AlN (space group P63mc), wurtzite structure, under a constant hydrostatic tension of 2 GPa, in shear on (0001) along [1-100], other stresses relaxed, stress and strain counted from the hydrostatic state; DFT-r2SCAN; lowest phonon frequency (over a small supercell's wavevectors without the translations, negative if imaginary, at 28% shear strain) 2.56 THz
Si2N2O (space group Cmc21), B_Si center, charge 0, spin 1/2, about C1 symmetry; r2SCAN on HSE06 geometries; net spin on all the B atoms -0.02 electrons; net spin on all the N atoms 0.91 electrons; net spin on all the O atoms 0.11 electrons; net spin on all the Si atoms 0.00 electrons
gaseous SiH3SiH, name: silylsilylene; B2GP-PLYP-D3(BJ)//ωB97X-D3(BJ) (remark: not checked against measurements); vertical electron affinity 1.44 eV; adiabatic electron affinity 1.57 eV; anion vertical detachment energy 1.66 eV
H3O⁺-promoted Si–N hydrolysis of the hydrogen-rich nitride or polysilazane cluster model SiH2(NH2)-NHSiH3 in water, 3 further explicit waters, etchant at 1 mol/L, associative path; LC-ωPBE-D3(BJ)/SMD//B3LYP-D4 (remark: this method missed its lab check; no saddle was found, so a constrained structure stands in for it); Gibbs energy of the first transition state relative to the separated reactants (Si-O forms, 25 °C) -0.3 kJ/mol; Gibbs energy of the fourth transition state relative to the separated reactants (Si-N breaks, 25 °C) -23.6 kJ/mol
Si(110) surface covered with adsorbed hydrogen, reaction SiH3(g) + H* → SiH4(g) (abstraction by a radical) at a surface Si atom, 1.25 nm² cell; rev-vdW-DF2//r2SCAN+rVV10 (remark: not checked against measurements); reaction energy (from the separated reactants to the separated products) -0.54 eV; reaction energy (from the separated reactants to the adsorbed products, before desorption) -0.70 eV; desorption energy of the gaseous product 0.16 eV
Pca2₁ ZrO2 with 3.12% Sr on cation sites, compensated by vacancies on 1.56% of O sites, (111) film at +2% biaxial strain, one quasi-random Zr31SrO63 cell, single domain, axis 1 the long one and 3 along the polarization as counted from fluorite; r2SCAN+rVV10 (remark: not checked against measurements); piezoelectric constant d33,f of a clamped film (along its normal) -0.79 pm/V
δ-AuSn (space group P63/mmc); DFT-r2SCAN; lattice constant a 4.354 Å; lattice constant c 5.606 Å [expt.: a = 4.323, c = 5.523 Å (NiAs (B8) type, powder, X-ray diffraction)]
amorphous In-Ga-Zn-O (In:Ga:Zn = 2:1:2), O atom (bonded to 3 In and 1 Ga; 3.25 Å from the defect) at an O vacancy holding two H (charge +2; as one H on metal and a hydroxyl; the missing O was bonded to 1 In, 1 Ga and 2 Zn; nearest metals Zn at 1.8 Å, Zn at 2.0 Å, Ga at 2.2 Å, In at 2.9 Å and Zn at 3.3 Å); HSE06 on r2SCAN geometries (remark: such values missed their lab check; a learned potential made the glass); quadrupole coupling C_Q of ¹⁷O 2.95 MHz